Formula; Symmetry; Case; Functional; Remark; Bi-Si bond length (3 nearest Si atoms) [Å]; Harmonic bismuth–silicon stretch constant for the 3 closest silicon atoms [eV/Å²]; Interatomic distance r(Bi–Si) to the 4th closest Si atom [Å]; Bi–Si stretching force constant for the 4th nearest Si atom [eV/Å²]
4H-SiC; P63mc; Bi on C's site, 4H polytype, hexagonal (h) C site, charge +1; DFT (PBEsol); from a small supercell, whose images affect the defect strongly; 2.34; 17.7; 2.36; 16.0